Compound, Space group, Case, Functional, Remark, Result, lab value
RbSb(BF4)F3, R3m, -, GGA-PBE, -, magnetic moment 0.00 μB/atom, -
Rb2Mn7Se8, C2, -, r2SCAN+rVV10, -, volume 28.6 Å³/atom, -
Li3Mo2N4, R-3m, -, r²SCAN, -, volume 9.9 Å³/atom, -
MnO, P4/nmm, -, r²SCAN, -, largest atomic moment 3.91 μB; magnetisation 0.00 T; lead of parallel spins over the best other order -280 meV per magnetic atom, "MnO (Fm-3m): ordered moment = 5 μB (for Mn, neutron diffraction)"
Ag5Pb2O6, Cm, -, r²SCAN, the magnetic order is undecided, magnetic moment 0.00 μB/atom, -
CePd6As, Fm-3m, -, "the learned potential PET-OMATPES, at its own relaxed structure and not DFT's", -, "volume in a learned potential, at its own relaxed structure 16.48 Å³ per atom; formation energy in a learned potential, at its own relaxed structures -0.452 eV per atom; energy above rivals in a learned potential, at its own relaxed structures 157 meV per atom", -
CaAl2Se4, R-3m, -, HSE, -, calculated least direct gap 1.68 eV, -
FeNBr2, C2, -, r2SCAN+U+rVV10, -, formation energy -0.59 eV/atom, -
MnSc2O4, Fd-3m, -, r2SCAN+U, -, formation energy -3.38 eV/atom, -
NaBeSb, P213, -, r²SCAN, -, magnetic moment 0.00 μB/atom, -
Ag2B3AsS8, P-4, -, HSE, -, calculated least direct gap 1.94 eV, -
Rb2Pt3Se4, Fmmm, -, HSEsol, -, magnetic moment 0.00 μB/atom, -
V2SiO5, Fddd, -, r2SCAN+U, -, formation energy -2.75 eV/atom, -
CaMgIn, Pnma, -, GGA-PBE, -, bulk modulus 34 GPa, -
hexagonal phosphorus(V) oxide, -, -, r2SCAN+D4, -, magnetic moment 0.00 μB/atom, -
TmMn4Ge, Cmcm, -, r²SCAN, -, volume 16.9 Å³/atom, -
SmAuBi2, P4/nmm, -, HSE, 4f levels left out, calculated band gap 0.00 eV, -
LiAuI3Cl, Pc, spin-restricted, r2SCAN+rVV10, -, volume 30.8 Å³/atom, -
V2CrB2P2, P63/mmc, -, r²SCAN, -, bulk modulus 235 GPa, -
Cd4I5Cl, P3m1, -, HSE, -, calculated band gap 2.56 eV, -
chalcopyrite beryllium silicon nitride, -, -, HSE, -, calculated band gap 4.87 eV, -
Zr2FeH2, I4/mmm, -, r²SCAN, -, density 6.50 g/cm³; energy above competing phases 76 meV/atom; cohesive energy 4.51 eV/atom; states at Fermi level 0.41 per eV per atom, -
diaspore (aluminum oxide hydroxide), Pnma, -, GGA-PBE, -, density 3.28 g/cm³; energy above competing phases 7 meV/atom; cohesive energy 5.26 eV/atom, "density = 3400 kg/m³ (diaspore, α, 298 K)"
BeSiO3, Aem2, -, G0W0 with the Bethe-Salpeter equation (from r2SCAN), -, energy of the lowest direct exciton by G0W0 and the Bethe-Salpeter equation 8.49 eV; calculated binding energy of the exciton that the optical gap counts 0.98 eV, -
NdO(OH), P21, -, r²SCAN, -, volume 12.5 Å³/atom, -
PdSnBr6, R3, -, rev-vdW-DF2, -, formation energy -0.43 eV/atom, -
RbGaH2, Cmcm, -, "an optimally tuned hybrid (PBE-based, with a spin-orbit correction)", -, "calculated excess of the least direct gap over the band gap, by the optimally tuned hybrid 0.04 eV", -
Ca3Gd2Nb5N10, R-3m, -, r²SCAN, the magnetic order is undecided, magnetic moment 0.00 μB/atom, -
CaSc2I6, P312, -, HSE, -, calculated band gap 1.19 eV, -
LaCdIn, P63/mmc, -, r²SCAN, -, shear modulus 35 GPa; Young's modulus 87 GPa, -
BaNi4O8, P-3m1, -, r2SCAN+U, -, volume 13.2 Å³/atom, -
CaPtIn, Pnma, -, r²SCAN, -, bulk modulus 82 GPa, -